Calculated properties

Crystal, Case, Functional, Remark, "Change in forward barrier height due to zero-point energy, for hydrogen [eV]", ZPE correction to the forward barrier (D) [eV], ΔZPE‡_rev (H) [eV], ΔZPE of the reverse barrier with deuterium [eV], ZPE correction to the reaction energy (H) [eV], "ZPE(final state) − ZPE(initial state), D isotope [eV]"
"non-bridging O with a dangling bond, bonded to one Si, near the SiO2/Si(001) interface of model 2", "3.4 Å into the amorphous SiO2 from interface 2, total charge 0, reaction: O-H → bare O + H in a nearby bond", r2SCAN, one path at one site in one model; an end point may not be fully relaxed; only H's modes are counted; not checked against measurements, -0.153, -0.108, -0.098, -0.069, -0.054, -0.038